When gaseous C2HF3 (name: trifluoroethylene) is calculated with B2GP-PLYP-D3(BJ)//ωB97X-D3(BJ), the vertical ionisation energy (VIE) is 10.44 eV and the IE_ad is 9.91 eV. When polar orthorhombic (Pca21) ZrO2 with Sc on 3.12% of the cation sites and Ta on 3.12% of the cation sites (stress-free, one quasi-random Zr30ScTaO64 cell, uniform polarization reversal with the polar and spacer layers swapping roles) is calculated with DFT (r2SCAN) (remark: not checked against measurements), the relative energy of the reversed state (initial state = 0, dopants not redistributed) is -0.4 meV per formula unit and the half of the polarisation reversal 2P_s along the c-axis is 51.6 μC/cm².